Computed values

| compound | space group | system | functional | remark | hole mass (harmonic mean over directions) [m_e] |
|---|---|---|---|---|---|
| Mo2ZrO8 | P-3m1, #164 | +2% uniaxial strain along [1-100], other dimensions held | rev-vdW-DF2 | doubtful | 3.317 |